DFT results

Compound  Case  Theory  Remark  Dissociation energy at 0 K [eV]
the gas-phase dissociation ZrF4(C2H4)⁺ (in loosely held pieces) → ZrF4 + C2H4⁺  -  ωB97M-V//ωB97X-D3(BJ)  not checked against measurements  0.44
gas-phase dissociation ZnMe2(PMe3)⁺ → ZnMe2⁺ + PMe3  -  ωB97M-V//ωB97X-D3(BJ)  not checked against measurements  2.07
gas-phase dissociation SnCl3(NHMe)⁺ → SnCl2(NHMe)⁺ + Cl  -  ωB97M-V//ωB97X-D3(BJ)  not checked against measurements; the ion is at best metastable  2.58
gas-phase dissociation SiCl2(OSiMe3)⁻ → SiCl2⁻ + OSiMe3  -  ωB97M-V//ωB97X-D3(BJ)  not checked against measurements  5.31
gas-phase fragmentation of the SnF4(C2H4)⁻ anion to F⁻ and neutral SnF3(C2H4)  -  ωB97M-V//ωB97X-D3(BJ)  not checked against measurements  3.40
gas-phase dissociation ZnCl2(thf)⁺ → ZnCl2⁺ + THF  thf: tetrahydrofuran  ωB97M-V//ωB97X-D3(BJ)  not checked against measurements  2.72
the gas-phase dissociation TiCp2Cl2⁻ → TiCpCl2 + Cp⁻  -  ωB97M-V//ωB97X-D3(BJ)  not checked against measurements  2.46
the gas-phase dissociation ZrEtCl2⁻ (rearranged) → ZrEtCl⁻ + Cl  -  ωB97M-V//ωB97X-D3(BJ)  not checked against measurements; a ground state's spin is unsure  5.52
the gas-phase dissociation SnH3Cl⁺ → SnH3⁺ + Cl  -  ωB97M-V//ωB97X-D3(BJ)  not checked against measurements  0.86
gas-phase fragmentation of the GeH3Br⁻ anion to H⁻ and neutral GeH2Br  -  ωB97M-V//ωB97X-D3(BJ)  not checked against measurements  3.09
the gas-phase dissociation WCl(NH2)⁺ → WCl + NH2⁺  -  ωB97M-V//ωB97X-D3(BJ)  not checked against measurements  8.02
Cl loss from MoOCl(NH2)⁺ to give MoO(NH2)⁺ in the gas phase  -  ωB97M-V//ωB97X-D3(BJ)  not checked against measurements  3.83